Simulation summary

According to r2SCAN, In3GaP2Sb2 in Cm (P = 2 GPa) has a lowest zone-center optical phonon frequency (negative if imaginary) of 32.01 cm-1. According to PET-MAD-S 1.6 (machine-learned potential), YPt3Ge in P4mm has a formation energy of -1.0 eV atom⁻¹.